First-principles data

| compound | space group | system | functional | remark | substitution energy [eV] |
|---|---|---|---|---|---|
| In4NAs3 | No. 115 | substitutional C on the N site, site fraction 1/4 | DFT (r2SCAN) | - | 2.1 |
| Mg2CuInSe4 | No. 8 | substitutional Sn on the In site, site fraction 1/6 | r2SCAN+D3(BJ) | doubtful: it includes the strain energy of another functional's geometry | 1.3 |
| stibnite Sb2S3 | Pnma | Br substituting for S (3-fold site), 1 in 24 | rev-vdW-DF2 | doubtful: it includes the strain energy of another functional's geometry | 0.0 |
| MgAg6Al | P4/mmm | Cd substituting for Al, 1 in 4 | DFT (r2SCAN) | - | 0.0 |
| ZrTi2N | No. 65 | substitutional Nb on the Ti site, site fraction 1/18 | GAM | doubtful: it includes the strain energy of another functional's geometry | 0.4 |
| In3AlN3As | No. 156 | substitutional S on the As site, site fraction 1/4 | DFT (r2SCAN) | - | -1.6 |
| IrGe4 | No. 152 | substitutional Zr on the Ir site, site fraction 1/6 | DFT (PBEsol) | - | 1.9 |
| copper vanadium selenide (Cu3VSe4) | No. 215 | substitutional Ni on the Cu site, site fraction 1/12 | DFT (PBEsol) | - | 0.2 |
| Cs2GeF2Cl4 | No. 139 | substitutional Ga on the Ge site, site fraction 1/4 | PET-OMat-S (machine-learned potential) | - | 0.4 |
| LaPtSn2 | No. 11 | substitutional Zr on the La site (15-fold site), site fraction 1/8 | DFT (PBEsol) | - | 1.6 |
| LiAgGa2Se4 | No. 82 | substitutional I on the Se site, site fraction 1/20 | MACE-MPA-0 (machine-learned potential) | - | 0.4 |
| Cu2ZnSiSe2Te2 | No. 5 | substitutional Sb on the Te site, site fraction 1/12 | r2SCAN+SOC | doubtful: it includes the strain energy of another functional's geometry | 0.9 |
| CaPd2PAs | No. 107 | substitutional Sn on the As site, site fraction 1/9 | hybrid DFT (HSE06) | doubtful: it includes the strain energy of another functional's geometry | 0.5 |
| Ti2GaN | No. 194 | substitutional Zr on the Ti site, site fraction 1/16 | rev-vdW-DF2 | doubtful: it includes the strain energy of another functional's geometry | 0.4 |
| Cd2SeTe | Pmc21 | S substituting for Se, 1 in 8 | r2SCAN+D3(BJ)-ATM | doubtful: it includes the strain energy of another functional's geometry | -0.2 |
| AgHg2GaS4 | No. 121 | substitutional Cd on the Ag site, site fraction 1/4 | DFT (r2SCAN) | - | -0.2 |